Simulation summary

layered perovskite VSr2O4
functional: GGA-PBEsol
density of states within about 0.2 eV of the Fermi level: 0.320 states/eV per atom
spin polarisation near the Fermi level: 81.87 %
largest spin moment on one atom: 0.742 μB

La2Na2Si3O10 (space group No. 139)
functional: GGA-PBEsol
hole mass (harmonic mean over directions): 1.287 m_e
shear modulus (Hill average): 89.95 GPa
Young's modulus (Hill average): 226.4 GPa
elastic constant C11: 294.5 GPa
elastic constant C12: 140.0 GPa

ordered Cd0.625Zn0.375Te (space group No. 8)
functional: PBE+D3(BJ)
mean electron effective mass: 0.06 m_e

SnAl2Mg3O8 (space group No. 8)
functional: MACE-MPA-0 (machine-learned potential)
remark: without LO-TO splitting
highest zone-center phonon frequency: 674 cm-1